Calculations on H₂O adsorbed on Ir(211) precovered with 1.6 hfac per nm² (1.82 nm² cell, hfac: hexafluoroacetylacetonate) with rev-vdW-DF2 yield a d_min(O–Ir), adsorbate O to surface Ir of 2.16 Å and a longest oxygen-hydrogen bond length in the adsorbate of 1.03 Å.